Q: What does MN15-L give for a Ga$_{B}$ center (site 1 of 3) in BaYB$_{12}$ (space group P4/mmm, No. 123) (1 out of 24)?
A: The density of states N(E) averaged over approximately E$_{F}$ ± 0.4 eV is 0.074 states/eV per atom.

Q: What does HSE give for La substituting for Sr in Sr2MgPd3Ge4 (space group C222) (1 in 6)?
A: The density of states N(E) averaged over approximately E$_{F}$ ± 0.4 eV is 0.391 states/eV per atom.

Q: What does HSE give for an Ag$_{W}$ center (14-fold site) in beta-W (3.12% Ag-doped)?
A: The density of states N(E) averaged over approximately E$_{F}$ ± 0.4 eV is 0.328 states/eV per atom.

Task: estimate the GGA-PBEsol result for an In$_{Zn}$ center in Sr$_{3}$Pt$_{7}$Zn$_{2}$ (space group C2/m, No. 12) (1 out of 6).
Answer: density of states N(E) averaged over approximately E$_{F}$ ± 0.4 eV 0.472 states/eV per atom

Q: What does r²SCAN give for a V$_{Pd}$ (q = 0) center (10-fold site) in Pd$_{6}$Sn$_{2}$P (space group P31m, No. 157) (27-atom host supercell)?
A: The density of states N(E) averaged over approximately E$_{F}$ ± 0.4 eV is 0.283 states/eV per atom.

Task: estimate the GGA-PBEsol result for a V$_{Sn}$ (q = 0) center (9-fold site) in Ti$_{5}$Sn$_{4}$ (space group P6$_{3}$/mcm, No. 193) (36-atom host supercell).
Answer: density of states N(E) averaged over approximately E$_{F}$ ± 0.4 eV 0.927 states/eV per atom

Task: estimate the GGA-PBEsol result for a Hf$_{Pd}$ (q = 0) center in SrHfPd$_{2}$ (space group P4/mmm, No. 123) (32-atom host supercell).
Answer: density of states N(E) averaged over approximately E$_{F}$ ± 0.4 eV 0.705 states/eV per atom

Task: estimate the r2SCAN+rVV10 result for Sc$_{2}$V$_{3}$O$_{8}$ (space group C2/m, No. 12).
Answer: density of states N(E) averaged over approximately E$_{F}$ ± 0.4 eV 0.238 states/eV per atom, DOS spin polarization near E$_{F}$ 99.45 % and max. atomic spin moment m$_{s}$ 1.477 μ_B

Q: What does r²SCAN give for an In$_{Ir}$ center in L12 TiIr$_{3}$ (1 out of 24)?
A: The density of states N(E) averaged over approximately E$_{F}$ ± 0.4 eV is 0.639 states/eV per atom.

Q: What does GGA-PBEsol give for a V$_{Hf}$ (q = 0) center in Hf$_{2}$ZnC (space group R-3m, No. 166) (28-atom host supercell)?
A: The density of states N(E) averaged over approximately E$_{F}$ ± 0.4 eV is 0.445 states/eV per atom.

Q: What does optB88-vdW give for a N$_{i}$ (q = 0) center in cubic Laves phase LaAl$_{2}$ (space group Fd-3m, No. 227) (24-atom host supercell)?
A: The density of states N(E) averaged over approximately E$_{F}$ ± 0.4 eV is 0.583 states/eV per atom.

Q: What does HSE03 give for a Ge$_{Al}$ center in Hf$_{2}$RhAl$_{3}$ (space group R-3m, No. 166) (8.33% Ge-doped)?
A: The density of states N(E) averaged over approximately E$_{F}$ ± 0.4 eV is 0.569 states/eV per atom.

Task: estimate the GGA-PBEsol result for a Zn$_{Mg}$ center in Mg$_{2}$Rh$_{5}$CoB$_{2}$ (space group P4/mbm, No. 127) (1 out of 8).
Answer: density of states N(E) averaged over approximately E$_{F}$ ± 0.4 eV 0.569 states/eV per atom, DOS spin polarization near E$_{F}$ -34.81 %, net spin magnetic moment per cell 10.92 μ_B and max. atomic spin moment m$_{s}$ 2.033 μ_B

Q: What does r2SCAN+SOC give for a neutral Ag-on-Au antisite (site 3 of 4) in Au9AgIn2 (space group P4/mmm) (24-atom cell)?
A: The density of states N(E) averaged over approximately E$_{F}$ ± 0.4 eV is 0.305 states/eV per atom.

Q: What does HSE give for a Pd$_{Ni}$ center in CuAl2-type Ta$_{2}$Ni (space group I4/mcm, No. 140) (1 out of 8)?
A: The density of states N(E) averaged over approximately E$_{F}$ ± 0.4 eV is 0.669 states/eV per atom.

Q: What does r²SCAN give for a neutral Ru vacancy (site 3 of 3) in CrRu5Si4 (space group P4/mmm) (40-atom cell) (remark: not the ground state)?
A: The density of states N(E) averaged over approximately E$_{F}$ ± 0.4 eV is 0.390 states/eV per atom, the DOS spin polarization near E$_{F}$ is 46.06 %, the net spin magnetic moment per cell is 10.53 μ_B and the max. atomic spin moment m$_{s}$ is 2.748 μ_B.

Q: What does rev-vdW-DF2 give for SrZn$_{2}$GeSi (space group I4mm, No. 107)?
A: The density of states N(E) averaged over approximately E$_{F}$ ± 0.4 eV is 0.225 states/eV per atom.

Q: What does r²SCAN give for Sr7Bi3O2 (space group I4/mmm)?
A: The density of states N(E) averaged over approximately E$_{F}$ ± 0.4 eV is 0.419 states/eV per atom.

Task: estimate the HSE result for a W$_{Sn}$ center in Cu$_{3}$Sn (space group P6$_{3}$/mmc, No. 194) (25% W-doped).
Answer: density of states N(E) averaged over approximately E$_{F}$ ± 0.4 eV 0.266 states/eV per atom

Task: estimate the AM05 result for SrMgPdGe$_{2}$ (space group I-4m2, No. 119).
Answer: density of states N(E) averaged over approximately E$_{F}$ ± 0.4 eV 0.379 states/eV per atom

Q: What does HSE give for a V$_{Te}$ (q = 0) center (site 2 of 3) in Ti$_{5}$Te$_{8}$ (space group C2/m, No. 12) (26-atom host supercell)?
A: The density of states N(E) averaged over approximately E$_{F}$ ± 0.4 eV is 0.470 states/eV per atom.

Q: What does vdW-DF-C09 give for Mg3PtGa3Ge2 (space group P-62m)?
A: The density of states N(E) averaged over approximately E$_{F}$ ± 0.4 eV is 0.213 states/eV per atom.

Q: What does HSE give for Sr8In2P (space group P-1)?
A: The density of states N(E) averaged over approximately E$_{F}$ ± 0.4 eV is 0.657 states/eV per atom.

Q: What does r2SCAN+D3(BJ) give for a V$_{Te}$ (q = 0) center (site 2 of 5) in La$_{2}$Te$_{5}$ (space group Cmcm, No. 63) (28-atom host supercell)?
A: The density of states N(E) averaged over approximately E$_{F}$ ± 0.4 eV is 0.281 states/eV per atom.

Q: What does r²SCAN give for an As$_{Si}$ center in Sr$_{2}$Ir$_{2}$GaSi (space group P4mm, No. 99) (1 out of 4)?
A: The density of states N(E) averaged over approximately E$_{F}$ ± 0.4 eV is 0.476 states/eV per atom.

Q: What does GGA-PBEsol give for Bi substituting for W (site 1 of 3) in VW3N4 (space group Pmm2) (1 in 12)?
A: The density of states N(E) averaged over approximately E$_{F}$ ± 0.4 eV is 0.467 states/eV per atom.

Q: What does GGA-PBEsol give for a V$_{Sr}$ (q = 0) center in Sr$_{3}$BiO$_{6}$ (space group R-3, No. 148) (40-atom host supercell)?
A: The density of states N(E) averaged over approximately E$_{F}$ ± 0.4 eV is 1.024 states/eV per atom.

Q: What does DFT-LDA give for Nb$_{4}$CoP (space group P4/mcc, No. 124)?
A: The density of states N(E) averaged over approximately E$_{F}$ ± 0.4 eV is 0.904 states/eV per atom.

Q: What does MS2 give for an Al$_{Cu}$ (q = 0) center in RuCuAl$_{4}$ (space group P4/mmm, No. 123) (24-atom supercell at +0.75% (001) epitaxial strain)?
A: The density of states N(E) averaged over approximately E$_{F}$ ± 0.4 eV is 0.469 states/eV per atom.

Task: estimate the r²SCAN result for a Re$_{Mn}$ center (site 3 of 3) in Mn$_{7}$Fe$_{9}$ (space group Pm-3m, No. 221) (1 out of 14) (remark: doubtful).
Answer: density of states N(E) averaged over approximately E$_{F}$ ± 0.4 eV 0.983 states/eV per atom, DOS spin polarization near E$_{F}$ 4.01 %, net spin magnetic moment per cell 70.03 μ_B and max. atomic spin moment m$_{s}$ 3.100 μ_B

Q: What does vdW-DF2 give for a Sb$_{Sn}$ center in Si$_{2}$GeSn (space group Imm2, No. 44) (1 out of 8)?
A: The density of states N(E) averaged over approximately E$_{F}$ ± 0.4 eV is 0.186 states/eV per atom.

Task: estimate the GGA-PBEsol result for Pd substituting for Co (site 2 of 4) in Zr3Co8In (space group P3m1) (1 in 24).
Answer: density of states N(E) averaged over approximately E$_{F}$ ± 0.4 eV 1.241 states/eV per atom, DOS spin polarization near E$_{F}$ -25.95 %, net spin magnetic moment per cell 13.7 μ_B and max. atomic spin moment m$_{s}$ 0.781 μ_B